First-principles data

CoCp2 adsorbed on bare RuAl(110), undissociated, 1.00 molecules/nm² | rev-vdW-DF2 (remark: the same calculation in r2SCAN+rVV10 missed its lab check; partly dissociated, with a bond stretched by over 18%; at best metastable, as a reacted form is lower in r2SCAN+rVV10) | adsorption energy, negative when adsorption is favourable -2.21 eV
clean tantalum (110) surface, ordered monolayer of the carboxylic acid C19H38O2 (R-COOH → RCOO* + ½ H2, R = octadecyl), coverage 4.35 molecules nm⁻², 1 per surface cell | r2SCAN+rVV10 on rev-vdW-DF2 geometries (remark: this kind of calculation missed its lab check; such changes were mostly too negative; a carboxylate has bent over, and binds through its carbon too) | Φ_coated − Φ_uncoated -1.78 eV
NaZn4Sb3 in P63/mmc, r2SCAN structure | PBEsol + Boltzmann transport with a constant mean free path (remark: not checked against measurements; its Fermi surface is small, so slight doping could change this greatly; it has a gap, or nearly one, in some functional, so may be no metal) | transverse ordinary magnetoresistance Δρ/ρ0 (three-axis mean, B × mean free path = 100 T·nm) 10 % | transverse ordinary magnetoresistance Δρ/ρ0 (three-axis mean, B × mean free path = 1000 T·nm) 200 % | ordinary (orbital) longitudinal magnetoresistance averaged over three axes at a field–mean-free-path product of 100 T nm 3.9 % | ordinary (orbital) longitudinal magnetoresistance averaged over three axes at a field–mean-free-path product of 1000 T nm 23 %
HNMe2 adsorbed on amorphous SiO2 with 4.1 OH per nm², undissociated, 0.69 molecules/nm² | RPA@PBEsol//r2SCAN+rVV10 (remark: the same calculation in CCSD(T)-corrected RPA+rSE missed its lab check; one small patch, and a learned potential made the glass; the surface is metastable, as it has a lower form; at best metastable, as a reacted form is lower in r2SCAN+rVV10) | adsorption energy, negative when adsorption is favourable -0.81 eV
4H-SiC, N_i-C_i complex, 4H polytype, charge 0, spin 1/2, about C1 symmetry, nucleus: C with 4 Si at 1.82 to 1.91 Å, 2.83 Å from the atom with the most spin | r2SCAN on HSE06 geometries (remark: this charge is never the stable one; in a test radical the isotropic part was over 25% off the all-electron value) | isotropic ¹³C hyperfine coupling constant 36.4 MHz | ¹³C anisotropic hyperfine parameter b (A∥ = a + 2b) 3.88 MHz
zinc-blende GaP, point defect Si_i, chemical potentials referenced to the elemental phases | rev-vdW-DF2 with HSE06 band edges (remark: a lower state may be missing; the guest may have taken a host atom's site; not checked against measurements) | defect formation energy at mid-gap 4.31 eV | favored charge state for the Fermi level at the gap center 0.00 e
Si(001)–HfO2 interface, Si atom (bonded to 3 Si at 2.32 to 2.35 Å and 1 Sb at 2.60 Å; bonded to the added Sb; 1.9 Å into the Si from the interface) at a Si dangling bond (backed by three Si) with Sb in place of the Si (charge 0; 0.3 Å into the Si from the interface) in a stack | HSE06 ΔSCF (remark: atoms' shifts narrowly missed their lab check; one small model of the interface; the frozen core made Si's shifts 12% too large in test molecules) | Si 2p binding energy minus its mean over interior atoms of the silicon without the defect 0.01 eV
otherwise H-covered Ge(001)-2×1, reaction Si3H8(g) → Si2H5* + SiH3* (dissociative adsorption) at the two atoms of one dimer (bare Ge and bare Ge), 2.56 nm² cell | r2SCAN+rVV10 | ΔE_ZPE of the intrinsic activation barrier (adsorbed state → TS) 0.02 eV | ZPE correction to the transition state energy, referenced to the separated reactants 0.04 eV | ΔE_ZPE of adsorption, prior to reaction 0.02 eV
SiF2CH3* → SiFCH3* + F* on the Si-terminated Mo3Si(110) surface | rev-vdW-DF2 (remark: not checked against measurements) | ΔE of reaction with adsorbates at infinite separation 0.16 eV
F on O's site in a stack of amorphous SiO2 between TiN(001) electrodes with 1.7 more O per nm², 9.0 Å from the electrode's outer plane at interface 1, in the amorphous SiO2, at a site bonded to 2 Si, 8.6×10¹³ per cm² | r²SCAN (remark: one site in one model; the defect moves or rebonds away from this site; not checked against measurements) | formation energy at the metal gate Fermi level, chemical potentials from F2 and O2 molecules 1.87 eV
H-decorated O vacancy near the interface of amorphous Al2O3 on amorphous In3GaZn2O8, z = 0.4 Å into amorphous Al2O3, with z = 0 at interface 2 | HSE06 (remark: one site in one model; the passivant doesn't stay bonded at the defect) | net spin moment of the cell at charge +2 1 μB | d(H–O), shortest bond of the H atom, q = +2 0.978 Å | intrinsic atomic orbital (IAO) partial charge of H in charge state +2 0.37 e | maximum on-site spin moment from Hirshfeld partitioning, on Al, charge state +2 0.29 μB
the gas-phase dissociative electron attachment e⁻ + GeH2Et2 → GeHEt2⁻ + H | PBE0-D3(BJ)//ωB97X-D3(BJ) (remark: not checked against measurements) | 0 K thermochemical threshold energy 2.23 eV
S-decorated O vacancy near the interface of amorphous HfO2 on amorphous InGaZn4O7, z = 0.6 Å into amorphous InGaZn4O7, with z = 0 at interface 1 | HSE06 (remark: one site in one model; shallow levels aren't counted; includes a wider rearrangement of the stack) | stable charge state at the VBM of amorphous InGaZn4O7 4 e | defect charge state with the Fermi level at the conduction band edge of amorphous InGaZn4O7 0.00 e
vacancy-compensated Y-doped Pca2₁ ZrO2, Y on 6.25% of cation sites and vacancies on 1.56% of O sites, 0% biaxially strained (001) film, disorder represented by a single Zr30Y2O63 SQS, concerted polarization flip along the tetragonal pathway | r2SCAN+rVV10 | VTS per cation 34.27 Å³ | calculated band-gap energy (at the transition state) 4.09 eV
tetragonal (P42/nmc) ZrO2 with Ca on 6.25% of the cation sites and compensating vacancies on 3.12% of the O sites, stress-free, one quasi-random Zr30Ca2O62 cell | r²SCAN (remark: not checked against measurements) | shortest pseudocubic lattice parameter 5.120 Å | intermediate edge length of the pseudocubic cell 5.124 Å | longest pseudocubic lattice parameter 5.193 Å
layer of adsorbed C atoms on Si/Ti-terminated C54 TiSi2(131) (lattice parameters a < b < c), in-plane cell area 1.11 nm² | r2SCAN+rVV10//rev-vdW-DF2 (remark: not checked against measurements; the surface itself rearranges; at best metastable in rev-vdW-DF2; may be far too high, as forms that rebuild the surface were set aside) | average formation energy per adsorbate with respect to CH4 and H2 gases, 10.9 adsorbates/nm² 2.09 eV